Computed values

We ran harmonic transition-state theory on rev-vdW-DF2 on the reaction Al(CH3)2Cl* → Al(CH3)2* + Cl* on Al/Ir-terminated IrAl(110) precovered with 7.8 Cl per nm² (1.02 nm² cell) (remark: this method missed its lab check on clean surfaces' barriers; the surface itself rearranges; the layer rearranges into a higher form than its reference, and a lower one may exist; an adsorbed state may be short-lived; it may split as it lands; no saddle was found on the path; may be too fast, as any rise to the separated fragments isn't counted; the reactant is unbound in this method, so this means little) and found that its log₁₀ of the forward rate constant k$_f$ (s⁻¹) at 200 °C is 4.8, its log₁₀ of the forward rate constant k$_f$ (s⁻¹) at 300 °C is 6.5 and its log₁₀ of the forward rate constant k$_f$ (s⁻¹) at 400 °C is 7.7.
When the reaction CH3OH* → CH2OH* + H* on Ir(211) precovered with 9.1 CO per nm² (1.09 nm² cell) is calculated with harmonic transition-state theory on RPBE//rev-vdW-DF2 (remark: the reactant is unbound in this method, so this means little), the log₁₀ of the forward rate constant k$_f$ (s⁻¹) at 200 °C is 1.2, the log₁₀ of the forward rate constant k$_f$ (s⁻¹) at 300 °C is 3.1 and the log₁₀ of the forward rate constant k$_f$ (s⁻¹) at 400 °C is 4.5.
We ran harmonic transition-state theory on r²SCAN+rVV10//rev-vdW-DF2 on the elementary step *SiI$_2$N(CH$_3$)$_2$ → *SiIN(CH$_3$)$_2$ + *I over Sc/Si-terminated ScSi(010) (lattice parameters ordered c < a < b) (remark: the same calculation in rev-vdW-DF2 missed its lab check on barriers; the saddle is mainly another motion than the bond's breaking; a reactant or product has no intact minimum) and found that its log₁₀ of the forward rate constant k$_f$ (s⁻¹) at 200 °C is 11.7, its log₁₀ of the forward rate constant k$_f$ (s⁻¹) at 300 °C is 11.8 and its log₁₀ of the forward rate constant k$_f$ (s⁻¹) at 400 °C is 11.9.
When the reaction Mo((CH3)3CN)2(NH2)* → Mo((CH3)3CN)(NH2)* + (CH3)3CN* on Mo/N-terminated β-Mo2N(001) is calculated with harmonic transition-state theory on optB88-vdW//rev-vdW-DF2 (remark: the same calculation in rev-vdW-DF2 missed its lab check on barriers; the program warned about an electronic state; only an estimate, as no saddle converged), the log₁₀ of the forward rate constant k$_f$ (s⁻¹) at 200 °C is 4.3, the log₁₀ of the forward rate constant k$_f$ (s⁻¹) at 300 °C is 5.9, the log₁₀ of the forward rate constant k$_f$ (s⁻¹) at 400 °C is 7.0 and the common logarithm of the rate constant of the back reaction in s⁻¹ per site, at 300 °C and unit coverages is 4.2.
We ran harmonic transition-state theory on optB88-vdW//rev-vdW-DF2 on the reaction CpH* → (Cp)* + H* on Si-terminated HfSi(210) (axes b < c < a) (remark: the same calculation in rev-vdW-DF2 missed its lab check on barriers; the saddle is mainly another motion than the bond's breaking) and found that its log₁₀ of the forward rate constant k$_f$ (s⁻¹) at 200 °C is 9.5, its log₁₀ of the forward rate constant k$_f$ (s⁻¹) at 300 °C is 10.2, its log₁₀ of the forward rate constant k$_f$ (s⁻¹) at 400 °C is 10.7, its common logarithm of the rate constant of the back reaction in s⁻¹ per site, at 300 °C and unit coverages is 2.9 and its log10 of the probability of reaction per surface impingement from the gas at 300 °C is 0.0.
When the reaction Zr(CH3CH(CH2)CH3)CpCl2* + H* → ZrCpCl2* + CH3CH(CH3)CH3* on Al-terminated D023-ZrAl3(110) is calculated with harmonic transition-state theory on optB88-vdW//rev-vdW-DF2 (remark: the same calculation in rev-vdW-DF2 missed its lab check on barriers), the log10(k$_f$/s⁻¹) at 200 °C, per site at unit coverages is 6.3, the log10(k$_f$/s⁻¹) at 300 °C, per site at unit coverages is 7.5, the log10(k$_f$/s⁻¹) at 400 °C, per site at unit coverages is 8.4 and the common logarithm of the rate constant of the back reaction in s⁻¹ per site, at 300 °C and unit coverages is -2.1.
When Al(CH$_3$)$_3$* dissociation into Al(CH$_3$)$_2$* and CH$_3$* on Cl-precovered Mo(110) (8.0 Cl/nm²) (cell cross-section 1.12 nm^2) is calculated with harmonic transition-state theory on RPBE//rev-vdW-DF2 (remark: the saddle has no imaginary mode on a rigid slab; the layer rearranges into a higher form than its reference, and a lower one may exist; may be too fast, as any rise to the separated fragments isn't counted; the reactant is unbound in this method, so this means little), the log₁₀ of the forward rate constant k$_f$ (s⁻¹) at 200 °C is -10.2, the log₁₀ of the forward rate constant k$_f$ (s⁻¹) at 300 °C is -6.9 and the log₁₀ of the forward rate constant k$_f$ (s⁻¹) at 400 °C is -4.6.
When the reaction Mo(CO)5* → Mo(CO)4* + CO* on Si-terminated Mo5Si3(110) is calculated with harmonic transition-state theory on r²SCAN+rVV10//rev-vdW-DF2 (remark: the same calculation in rev-vdW-DF2 missed its lab check on barriers; a ligand is bound by another atom than usual), the log₁₀ of the forward rate constant k$_f$ (s⁻¹) at 200 °C is 4.5, the log₁₀ of the forward rate constant k$_f$ (s⁻¹) at 300 °C is 6.1 and the log₁₀ of the forward rate constant k$_f$ (s⁻¹) at 400 °C is 7.1.
We ran harmonic transition-state theory on optB88-vdW//rev-vdW-DF2 on the reaction AlH(CH3)2* → Al(CH3)2* + H* on Al/Sc-terminated Al3Sc(111) precovered with 2.5 (MeCp) per nm² (cell cross-section 2.03 nm^2) (remark: the same calculation in rev-vdW-DF2 missed its lab check on clean surfaces' barriers; the surface itself rearranges; the layer rearranges into a higher form than its reference, and a lower one may exist; may include a further rebuilding of the surface) and found that its log₁₀ of the forward rate constant k$_f$ (s⁻¹) at 200 °C is 10.4, its log₁₀ of the forward rate constant k$_f$ (s⁻¹) at 300 °C is 10.8, its log₁₀ of the forward rate constant k$_f$ (s⁻¹) at 400 °C is 11.1, its common logarithm of the rate constant of the back reaction in s⁻¹ per site, at 300 °C and unit coverages is 10.0 and its log10 of the probability of reaction per impinging gas molecule at 300 °C, provided the layer does not block it is 0.0.
When the reaction Rh(MeCp)(chd)* → Rh(cyclo[CH2CHCHCHCHCH])(MeCp)* + H* on Rh(111) precovered with 10.2 H per nm² (1.57 nm² cell, chd: 1,3-cyclohexadiene) is calculated with harmonic transition-state theory on r²SCAN+rVV10//rev-vdW-DF2 (remark: the same calculation in rev-vdW-DF2 missed its lab check on clean surfaces' barriers; the slab's lower magnetic state isn't used; may be too fast, as any rise to the separated fragments isn't counted), the log₁₀ of the forward rate constant k$_f$ (s⁻¹) at 200 °C is 5.6, the log₁₀ of the forward rate constant k$_f$ (s⁻¹) at 300 °C is 6.8 and the log₁₀ of the forward rate constant k$_f$ (s⁻¹) at 400 °C is 7.7.
We ran harmonic transition-state theory on RPBE//rev-vdW-DF2 on the reaction Ti(N(CH3)2)3(Cp)* → Ti(N(CH3)2)2(Cp)* + N(CH3)2* on Si-terminated C54-TiSi2(111) precovered with 3.3 N(CH3)2 per nm² (cell cross-section 1.82 nm^2) (remark: may be too fast, as any rise to the separated fragments isn't counted; the reactant is unbound in this method, so this means little) and found that its log₁₀ of the forward rate constant k$_f$ (s⁻¹) at 200 °C is -15.7, its log₁₀ of the forward rate constant k$_f$ (s⁻¹) at 300 °C is -11.1 and its log₁₀ of the forward rate constant k$_f$ (s⁻¹) at 400 °C is -7.8.
We ran harmonic transition-state theory on RPBE//rev-vdW-DF2 on the reaction AlH3(N(CH3)3)* → AlH3* + N(CH3)3* on Ru(0001) precovered with 2.5 acac per nm² (1.59 nm² cell, acac: acetylacetonate) (remark: the barrier may be too high, as the path starts above the reactants' lowest state; only an estimate, as no saddle converged; may be too fast, as any rise to the separated fragments isn't counted) and found that its log₁₀ of the forward rate constant k$_f$ (s⁻¹) at 200 °C is 2.1, its log₁₀ of the forward rate constant k$_f$ (s⁻¹) at 300 °C is 4.2, its log₁₀ of the forward rate constant k$_f$ (s⁻¹) at 400 °C is 5.7 and its log10 of the probability of reaction per impinging gas molecule at 300 °C, provided the layer does not block it is -1.1.